DFT results

When tetragonal La5NS4 (space group I4/mmm) is calculated with PBEsol, the frequency of the lowest Γ-point optical mode (negative values denote imaginary frequencies) is 39.18 1/cm.